Calculated properties

PbGe3 (P-4m2) by HSEsol -> DOS within ~0.2 eV of EF 0.047 states/eV per atom
PuPt (Pm-3m) by DFT-HSE06 -> DOS within ~0.2 eV of EF 0.965 states/eV per atom, spin polarization around the Fermi energy 72.55 %, maximum local spin moment 5.136 Bohr magnetons
Cd4Cu2S5O (C2/m) by PBEsol+DMFT -> maximum dynamically screened moment of a d shell in the paramagnetic state 0.023 Bohr magnetons, max. d-shell μ_inst 0.549 Bohr magnetons, effective mass enhancement 1.032
Ni3In2 (P-3m1, #164) by DFT-r2SCAN -> unit-cell parameter a 4.102 Å, cell length c 5.316 Å, calculated density 8.698 g/cm^3, avg. NN distance rNN 2.501 Å
TlCrIO6 (C2, #5), up-up-down spin configuration by DFT-HSE06 -> maximum local spin moment 2.016 Bohr magnetons
Ti6C (P-31m, #162), with the lattice vectors of Hf6C by DFT-HSE06 -> calculated energy band gap 0.00 eV
La6BiSbO6 (Cm, #8) by MACE-MPA-0 (machine-learned potential) (remark: without LO-TO splitting) -> maximum zone-center phonon frequency (no LO-TO splitting) 423 cm⁻¹
Ag3InAl2Se6 (I-42d, #122) by DFT-r2SCAN -> calculated lowest direct bandgap 1.233 eV